Computed values

reaction of the OH⁻ anion with Cd(OH)(H₂O)₂–TeH (model compound for CdTe) that cleaves the Cd–Te linkage in water, microsolvated by 3 additional H2O, c(etchant) = 1 mol/L, bond hydrolysis by ωB97M-V/SMD//B3LYP-D4 (remark: this method missed its lab check; the change with temperature is unreliable; the metal has fewer neighbors than in many solids, so may react far more easily than its film; the metal may hold too few waters; ωB97M-V's barriers on metals are below measured ones) → overall free-energy barrier ΔG‡ (80 °C, largest climb from the reactants or any earlier minimum) 55.2 kJ/mol, log10 of the Eyring rate constant per bond (s⁻¹) at 80 °C and 1 M etchant 4.7
B–O bond cleavage in B(OH)₂-OSi(OH)₃ (a borosilicate glass cluster model) by HF in aqueous solution, associative path, 1 extra explicit water, 1 M etchant by ωB97M-V/SMD//B3LYP-D4 (remark: this method missed its lab check; the change with temperature is unreliable) → overall free-energy barrier ΔG‡ (80 °C, largest climb from the reactants or any earlier minimum) 75.8 kJ/mol, log10 of the Eyring rate constant per bond (s⁻¹) at 80 °C and 1 M etchant 1.7
aqueous cleavage of the Ti-N bond of Ti(OOH)(OH)2-NHTi(OH)3 (a cluster model of titanium nitride in peroxide) by HF, 3 additional explicit water molecules, 1 M etchant, pathway in which the metal first binds the incoming group by ωB97M-V/SMD//B3LYP-D4 (remark: this method missed its lab check; the change with temperature is unreliable; the metal has fewer neighbors than in many solids, so may react far more easily than its film; the metal may hold too few waters; ωB97M-V's barriers on metals are below measured ones; forms with a further bridge, which can be much lower, were left out) → overall free-energy barrier ΔG‡ (80 °C, largest climb from the reactants or any earlier minimum) 24.5 kJ/mol, log10 of the Eyring rate constant per bond (s⁻¹) at 80 °C and 1 M etchant 9.3
breaking of the Si-O bond in a cluster model of SiO₂, SiF₃-OSiH₃, on reaction with H₃PO₄ in the aqueous phase, with 2 extra explicit water molecules and 1 M etchant, via an associative route by ωB97M-V/SMD//B3LYP-D4 (remark: this method missed its lab check; the change with temperature is unreliable) → overall free-energy barrier ΔG‡ (80 °C, largest climb from the reactants or any earlier minimum) 59.6 kJ/mol, log10 of the Eyring rate constant per bond (s⁻¹) at 80 °C and 1 M etchant 4.0, overall free-energy barrier ΔG‡ (160 °C, largest climb from the reactants or any earlier minimum) 75.0 kJ/mol, log10 of the Eyring rate constant per bond (s⁻¹) at 160 °C and 1 M etchant 3.9
Si-O bond cleavage in SiF-O by aqueous H₃PO₄, at a vertex of the Si₆O₉ prism on the lateral edge between its two triangles, other vertices bearing H (SiO₂ cluster model), with 3 extra explicit water molecules and 1 M etchant, via an associative route by ωB97M-V/SMD//B3LYP-D4 (remark: this method missed its lab check; the change with temperature is unreliable; the vibrations don't confirm a saddle) → overall free-energy barrier ΔG‡ (80 °C, largest climb from the reactants or any earlier minimum) 79.3 kJ/mol, log10 of the Eyring rate constant per bond (s⁻¹) at 80 °C and 1 M etchant 1.1, overall free-energy barrier ΔG‡ (160 °C, largest climb from the reactants or any earlier minimum) 97.2 kJ/mol, log10 of the Eyring rate constant per bond (s⁻¹) at 160 °C and 1 M etchant 1.2
aqueous cleavage of the Si-O bond of Si(OH)3-OAs(OH)2 (a cluster model of arsenic-doped oxide) by F⁻ with NH4⁺, associative mechanism, 3 additional explicit waters, preformed etchant complex at 1 mol/L by ωB97M-V/SMD//B3LYP-D4 (remark: this method missed its lab check; the change with temperature is unreliable) → overall free-energy barrier ΔG‡ (80 °C, largest climb from the reactants or any earlier minimum) 58.3 kJ/mol, log10 of the reaction rate per bond in 1/s from the Eyring equation at 80 °C with the preassociated etchant complex at 1 M 4.2
the aqueous cleavage of the Si-O bond of SiH2(SiH3)-OH (a cluster model of silicon) by water (helped by H3PO4), 3 further explicit waters, etchant at 1 mol/L, associative path by ωB97M-V/SMD//B3LYP-D4 (remark: this method missed its lab check; the change with temperature is unreliable) → overall free-energy barrier ΔG‡ (80 °C, largest climb from the reactants or any earlier minimum) 72.5 kJ/mol, log10 of the Eyring rate constant per bond (s⁻¹) at 80 °C and 1 M etchant 2.1, overall free-energy barrier ΔG‡ (160 °C, largest climb from the reactants or any earlier minimum) 87.1 kJ/mol, log10 of the Eyring rate constant per bond (s⁻¹) at 160 °C and 1 M etchant 2.5
the aqueous oxidation of the Si-H bond of Si(SiH3)(OH)2-H (a cluster model of silicon) by peracetic acid with HF, 3 further explicit waters, etchant at 1 mol/L, its parts already together, multistep oxidation by ωB97M-V/SMD//B3LYP-D4 (remark: this method missed its lab check; the change with temperature is unreliable) → overall free-energy barrier ΔG‡ (80 °C, largest climb from the reactants or any earlier minimum) 113.7 kJ/mol, log10 of the reaction rate per bond in 1/s from the Eyring equation at 80 °C with the preassociated etchant complex at 1 M -4.0
hydrated F⁻ and NH₄⁺ cleaving the Ge-Ge bond of Ge(GeH₃)₂(OH)-GeH₃, a cluster model of Ge, extra explicit H2O: 3, etchant: 1 mol/L, preassociated, pathway: direct, no adduct by ωB97M-V/SMD//B3LYP-D4 (remark: this method missed its lab check; the change with temperature is unreliable; ωB97M-V's barriers for Ge and SiGe are far above those from measured etch rates) → overall free-energy barrier ΔG‡ (80 °C, largest climb from the reactants or any earlier minimum) 141.5 kJ/mol, log10 of the reaction rate per bond in 1/s from the Eyring equation at 80 °C with the preassociated etchant complex at 1 M -8.1
attack of OH⁻, accompanied by N(CH₃)₄⁺, that cleaves the Ge–Si bond of Ge(SiH₃)₂(OH)-SiH₃ (a molecular model of SiGe) in water, associative mechanism, 3 additional explicit waters, preformed etchant complex at 1 mol/L by ωB97M-V/SMD//B3LYP-D4 (remark: this method missed its lab check; the change with temperature is unreliable; ωB97M-V's barriers for Ge and SiGe are far above those from measured etch rates) → overall free-energy barrier ΔG‡ (80 °C, largest climb from the reactants or any earlier minimum) 94.9 kJ/mol, log10 of the reaction rate per bond in 1/s from the Eyring equation at 80 °C with the preassociated etchant complex at 1 M -1.2
attack of H₂O₂ on the oxidized titanium nitride surface model Ti(OH)₃-NHTi(OH)₃ in water that cleaves Ti–N and leaves O–O intact, 3 additional explicit water molecules, 1 M etchant, pathway in which the metal first binds the incoming group by ωB97M-V/SMD//B3LYP-D4 (remark: this method missed its lab check; the change with temperature is unreliable; the metal has fewer neighbors than in many solids, so may react far more easily than its film; the metal may hold too few waters; ωB97M-V's barriers on metals are below measured ones; forms with a further bridge, which can be much lower, were left out) → overall free-energy barrier ΔG‡ (80 °C, largest climb from the reactants or any earlier minimum) 31.3 kJ/mol, log10 of the Eyring rate constant per bond (s⁻¹) at 80 °C and 1 M etchant 8.2
aqueous oxidation of the Si-H bond of SiH(CH3)2-H (a cluster model of hydrogen-rich SiC or SiCO) by HO2⁻, +3 explicit H2O, 1 M etchant, 1-step oxidation by ωB97M-V/SMD//B3LYP-D4 (remark: this method missed its lab check; the change with temperature is unreliable) → overall free-energy barrier ΔG‡ (80 °C, largest climb from the reactants or any earlier minimum) 99.3 kJ/mol, log10 of the Eyring rate constant per bond (s⁻¹) at 80 °C and 1 M etchant -1.8